SnWO5 (Pm, monoclinic) by GGA-PBE -> volume 14 Å³ per atom
MnFe2Co4Ni5 (Pmmm, orthorhombic), +3.6% axial strain in the [001] direction by GGA-PBEsol -> density of states within about 0.4 eV of the Fermi level 1.052 states/eV per atom, spin polarisation near the Fermi level -22.39 %, largest spin moment on one atom 2.708 μB, uniaxial stress, positive in tension 5.901 GPa
cobalt monosilicide (CoSi) (P63/mmc, hexagonal), starting from the NiAs-type structure by r²SCAN -> density of states within about 0.2 eV of the Fermi level 0.467 states/eV per atom, mean Fermi velocity 5.743 10⁵ m/s
KLaHf2O6 (I-42m) by LAK -> hole mass (harmonic mean over directions) 1.381 m_e
AgLaTiO4 (I4mm, tetragonal) by GGA-PBEsol -> mean electron effective mass 0.82 electron masses
Ni4SiGe3 (Pm, monoclinic), -1% axial strain in the [010] direction by GGA-PBEsol -> density of states within about 0.2 eV of the Fermi level 0.271 states/eV per atom, energy relative to the unstrained cell 0.504 meV/atom, uniaxial stress, positive in tension -1.234 GPa
InGa3Al2N6 (Cm) by r²SCAN -> mean electron effective mass 0.21 electron masses
Mg3FeB8 (Cmmm, orthorhombic) by PET-OMat-S (machine-learned potential) -> formation energy -0.1 eV per atom